Q: What does transition-state theory on HSE06-D3(BJ)//r2SCAN+rVV10 with a CCSD(T) cluster correction give for the reaction O-Al(OH)(OiPr)* + H2O → O-Al(OH)2* + iPrOH (co-reactant's ligand exchange; following O-H* + AlMe2(OiPr) → O-AlMe(OiPr)* + CH4 and then O-AlMe(OiPr)* + H2O → O-Al(OH)(OiPr)* + CH4; the grafted Al is bonded to one O and one OH of the surface) on α-cristobalite SiO2(101) with 4.9 single silanols per nm² (1.63 nm² cell) (remark: r2SCAN+rVV10 missed its lab check on barriers; the products lie above the transition state)?
A: The log_10 k(100 °C) for barrier crossing by the adsorbed reactant (k in s⁻¹) is 8.6, the log_10 k(200 °C) for barrier crossing by the adsorbed reactant (k in s⁻¹) is 9.5, the log_10 k(300 °C) for barrier crossing by the adsorbed reactant (k in s⁻¹) is 10.0 and the log_10 k(400 °C) for barrier crossing by the adsorbed reactant (k in s⁻¹) is 10.5.